1. C (space group Fd3̄m, cubic), pair made of arsenic at a substitutional site and magnesium at a substitutional site, charge 0, spin 1/2, about C3v symmetry, nucleus: Mg with 9 C at 1.82 to 2.19 Å and 1 As at 2.19 Å, part of the defect, 2.19 Å from the atom with the most spin: DFT-HSE06 (remark: the isotropic part lacks core polarization) ²⁵Mg HFC principal component Aii (smallest in magnitude) -35.7 MHz, intermediate-magnitude principal value of the ²⁵Mg hyperfine tensor -35.7 MHz, largest-magnitude principal value of the ²⁵Mg hyperfine tensor -35.9 MHz
2. Si₄₀C₄₄H₆₀ model of a-SiC:H at 42 at% H, reaction Si-C + HCl → Si-Cl + H-C of one molecule with one Si-C bond, at one 1.95 Å bond picked as typical, with the attacked Si bonded to 1 H and 3 C, and the leaving C to 4 Si at angles of 108°, 109° and 110° to the bond: r²SCAN on r²SCAN+rVV10 geometries (remark: the same calculation in r2SCAN+rVV10 missed its lab check on reaction energies; the glass is a bond-switching model) ΔEr with respect to the isolated gas molecule and the empty glass host (exothermic if < 0) 0.03 eV
3. NH₂* on Al-terminated D0₂₃ (tI16) ZrAl₃(110): rev-vdW-DF2 smallest bond length between N of the adsorbate and Al of the surface 1.99 Å, nitrogen–hydrogen bond length in the adsorbate 1.03 Å
4. gas-phase adduct of Co(CO)₃ with CH₄ preceding oxidative addition to form CoH(CH₃)(CO)₃, doublet: PBE0-D3(BJ)//ωB97X-D3(BJ) (remark: not checked against measurements) 298 K enthalpy referenced to the isolated reactants 2.3 kJ/mol